compound  symmetry  case  method  remark  result
amorphous Ga-Zn oxide (Ga:Zn = 1:2)  -  O atom (bonded to 2 Ga and 1 Zn at 1.80 to 1.98 Å), defect-free, quenched sample 3  HSE06 on r²SCAN geometries  such values missed their lab check; a learned potential made the glass  ¹⁷O C_Q 4.49 MHz
4H-SiC  P63mc  interstitial Pt, 4H polytype, charge 0, atom: C with 4 Si at 1.78 to 2.12 Å and 1 Pt at 2.02 Å, 2.0 Å from the defect  HSE06 ΔSCF on r²SCAN geometries  such values missed their lab check  C 1s BE shift referenced to the same crystallographic site in the pristine host 0.43 eV; C 1s binding energy minus its site-averaged value in the defect-free lattice 0.40 eV
a free-standing (111) film of 5 cation layers cut from cubic (fluorite, Fm-3m) CeO2  -  at +2% biaxial strain, bare  r²SCAN+rVV10  not checked against measurements  γ_surf (mean of both faces, relative to the equally strained crystal) 1.2 J m⁻²; energy relative to the bulk cubic (fluorite, Fm-3m) phase without strain 406.0 meV per cation; energy of the equally strained crystal that it was cut from relative to the bulk cubic (fluorite, Fm-3m) phase without strain 22.9 meV per cation; abs. face-to-face vacuum-level offset 0.00 eV
bixbyite In2O3  Ia-3  Ga on In's site next to N on O's site, charge +2, spin 1/2, on the In site with 6 O at a mean 2.19 Å, about C1 symmetry, nucleus: In with 5 O at 2.16 to 2.18 Å and 1 N at 2.54 Å, 2.54 Å from the atom with the most spin  DD-PBE0 on HSE06 geometries  the isotropic part lacks core polarization  Fermi contact hyperfine parameter a of ¹¹⁵In -58.7 MHz; ¹¹⁵In dipolar hyperfine coupling T (A∥ = A_iso + 2T) -1.49 MHz
amorphous Ga2O3  -  O atom (bonded to 3 Ga; 3.87 Å from the defect) at an O vacancy (charge +2; the missing O was bonded to 3 Ga; nearest metals Ga at 2.1 Å, Ga at 2.2 Å, Ga at 3.0 Å, Ga at 3.1 Å and Ga at 3.3 Å)  r²SCAN  not checked against measurements; a learned potential made the glass; without the cell's charged background, about 0.2 eV higher per unit of positive charge; with the core hole its sign may differ  O 1s binding energy shift in the initial-state approximation, relative to the O mean in the pristine film 0.60 eV; O 1s binding energy shift in the initial-state approximation, relative to the same atom without the defect 0.42 eV
adsorbed SiIN(CH3)2 on Si-terminated Mo5Si3(110)  -  -  rev-vdW-DF2  -  q_ads (Bader) -0.19 e; ΔWF on adsorption, 1.01 nm² per adsorbate -0.02 eV; highest harmonic vibrational frequency of the adsorbate 2981 cm^-1
amorphous In-Ga mixed oxide with a molar In-to-Ga ratio of 1:2  -  Ga atom (bonded to 4 O; 3.90 Å from the defect) at interstitial H (charge +1; as a hydroxyl; nearest metals Ga at 2.4 Å, In at 2.8 Å, Ga at 2.8 Å, In at 3.0 Å and Ga at 3.1 Å)  HSE06 on r²SCAN geometries  such values missed their lab check; a learned potential made the glass  ⁷¹Ga C_Q 18.3 MHz
bare α-Al2O3(1-102) slab  -  ordered monolayer of the sulfonic acid C12H26O3S (R-SO3H → RSO3* + H*, R = dodecyl, H* on a surface anion), 2.74 molecules/nm², 2 per cell  r²SCAN+rVV10 on rev-vdW-DF2 geometries  this kind of calculation missed its lab check; such changes were mostly too negative  work function shift ΔΦ on coating (vacuum-level step, excluding band bending) -0.69 eV
baddeleyite-type hafnium(IV) oxide  -  La-for-Hf substitution complexed with a vacancy on the O sublattice, ground-state configuration in each charge state  HSE  not checked against measurements  relaxation volume in charge state 0 7.9 Å3
wurtzite aluminium nitride  P63mc  C-for-N substitution complexed with a Ca-for-Al substitution, charge -1, spin 1/2, about C3v symmetry, nucleus: N with 4 Al at 1.87 to 1.90 Å, 2.86 Å from the atom with the most spin, mean of 3 alike  PBEsol on HSE06 geometries  -  isotropic hyperfine parameter A_iso of ¹⁴N 7.33 MHz; ¹⁴N anisotropic hyperfine constant b (A∥ = a + 2b) 2.64 MHz; ¹⁴N nuclear quadrupole coupling constant 0.17 MHz; Voronoi spin population of the atom 0.051 electrons
Ru(0001) (clean)  -  band of the symmetric W-C stretch of C bonded to O and W (one mode per cell) at the reacting site before the step W(CO)5* → W(CO)4* + CO* (earlier: W(CO)6 dissociates at its bond to CO), slab model with a cell area of 1.0 nm²  GGA-PBEsol  -  avg. bond length (stretching bonds) 2.019 Å
Mg-doped antipolar orthorhombic Pbca HfO2 with 6.25% Mg on the cation sites and 3.12% charge-compensating O vacancies on the O sites  -  Hf30Mg2O62 SQS supercell, one configuration, matched to the polar phase's (111) plane at +2% biaxial strain, own lowest-energy orientation  r²SCAN+rVV10  not checked against measurements  relative energy with respect to the ferroelectric Pca2_1 film 1.1 meV per formula unit
Pd2Si  P-62m  Ge migration by the interstitial mechanism  r²SCAN  not checked against measurements  diffusion barrier along [001] 3.17 eV; upper bound on the migration barrier for three-dimensional diffusion 3.71 eV; dissolution energy of Ge at the rate-limiting saddle point (reference: bulk germanium) 3.54 eV
CHC adlayer on Al-terminated tetragonal D0₂₃ ZrAl3(110)  -  periodic surface cell of 1.47 square nanometres  rev-vdW-DF2  the surface itself rearranges; may be far too high, as forms that rebuild the surface were set aside  φ (coverage 12.2 nm⁻²) 3.44 eV
bare cubic TaN(100), distorted  -  N atom (bonded to C and W, and to Ta of the surface) of intact adsorbed W(NtBu)2(NMe2)2, coverage 0.65 per nm²  RPBE ΔSCF on r²SCAN+rVV10 geometries  not checked against measurements; the thin slab distorts; the surface is metastable, as it has a lower form; the slab is probably too thin, so it may be 0.4 eV off; at best metastable, as a reacted form is lower; a bond of the surface opens  core-level N 1s binding-energy shift (relative to N bonded to C and W in gaseous W(NtBu)2(NMe2)2, after adding the adsorbate-free surface's work function) -1.14 eV
gas-phase reaction Hf(tBu)(OMe)3 → Hf(OMe)3 + tBu  -  -  a collision-limit estimate on PBE0-D3(BJ)  not checked against measurements  log10 of the upper limit to the high-pressure-limit rate constant (s⁻¹) at 200 °C -7.5; log10 of the upper limit to the high-pressure-limit rate constant (s⁻¹) at 300 °C -2.6; log10 of the upper limit to the high-pressure-limit rate constant (s⁻¹) at 400 °C 0.9
α-cristobalite SiO2(101) with 4.9 single silanols per nm²  -  band of the umbrella of CH3 bonded to Si (3 modes per cell) at the reacting site before the step O-SiMe3* + ZrCl4 → O-ZrCl3* + SiMe3Cl (earlier: SiMe3(NMe2) binds at O-H and loses NMe2 as HNMe2), 1.6 nm² cell  r²SCAN+rVV10  such values missed their lab check in r2SCAN+rVV10  harmonic wavenumber of the lowest mode in the band 1268 cm^-1; upper end of the band's harmonic frequency range 1279 cm^-1
gas-phase dissociation AsMe2(OiPr) → AsMe2 + OiPr  -  -  r²SCAN-D4//ωB97X-D3(BJ)  not checked against measurements  bond dissociation energy (BDE) at 0 K 2.92 eV
ZB gallium monoarsenide  -  Te-for-As substitution complexed with a vacancy on the As sublattice, total spin moment of 0 μB in the +2 charge state and 1 μB in the +1 charge state  HISS  one charge is never the lowest (negative U); such values missed their lab check  emission FWHM at 0 K for electron capture in charge state +2 0.12 eV; free-to-bound emission linewidth at 0 K (hole capture in charge state +1) 0.17 eV
Cu(P(CH3)3)Cp adsorbed on Al-terminated θ-CuAl2(001) precovered with 6.0 C2H5 per nm²  -  periodic surface cell of 1.83 square nanometres  rev-vdW-DF2  the search may have missed a lower arrangement of the layer; a rough estimate, and no saddle; the path's top lies elsewhere  ΔE_pen of the molecule through the layer, relative to the free gas-phase molecule 1.98 eV
(001) surface of anatase TiO2, initially bare, after O→S exchange of 1.6 per square nanometre  -  in-plane supercell area: 1.28 nm2  r²SCAN+rVV10  from a provisional projection; the starting surface has a lower form  mean ICOHP per S–Ti bond, added S with 2 Ti neighbours -3.87 eV; ICOBI bond index of the S–Ti bonds, averaged over added S with Ti coordination number 2 0.93
otherwise H-covered Ge(001) with a (2×1) reconstruction  -  reaction AsH2* + H* → AsH* + H2(g) (elimination from an adsorbed fragment; the group's H leaves with the other site's H) at the two atoms of one dimer (Ge-AsH2 and Ge-H), 2.56 nm² simulation cell  RPBE//r²SCAN+rVV10  not checked against measurements  ΔE‡ 1.51 eV; effective energy barrier including the desorption step (largest climb from any state to any later state) 1.51 eV
Si(100)-2×1 fully covered by F-Si-Si-F dimers  -  one impact of a neutral 25 eV F atom, straight down the normal, aimed 1.31 Å off the Si atom sitting 2.5 Å below the top and 0.63 Å off the Si atom sitting 3.9 Å below the top, slab at 0 K, depth measured downward from the host's highest atom, negative above  r²SCAN molecular dynamics  one trajectory, not a mean  rise in potential energy 23.9 fs into the simulation -2.34 eV; rise in potential energy 27.7 fs into the simulation -2.06 eV; rise in potential energy 41.4 fs into the simulation 11.68 eV; rise in potential energy 58.6 fs into the simulation 2.60 eV; rise in potential energy 213.6 fs into the simulation 12.40 eV; rise in potential energy 344.8 fs into the simulation 10.60 eV
an O vacancy near the interface of amorphous HfO2 on amorphous SiO2 (model 2)  -  5.3 Å into the amorphous SiO2 from interface 1, total charge 0, reaction: Si-Si + a free H atom → Si• + H-Si, or a bridge of H  r²SCAN  one path at one site in one model; only H's modes are counted; not checked against measurements  ZPE correction to Ea,fwd with ordinary hydrogen (protium) -0.002 eV; ΔE_ZPE‡ (forward, D) -0.001 eV; zero-point shift of the backward barrier, protium -0.200 eV; zero-point energy correction to the reverse barrier for deuterium -0.141 eV; ZPE(final state) − ZPE(initial state), H isotope 0.198 eV; ΔE_ZPE (reaction, D) 0.140 eV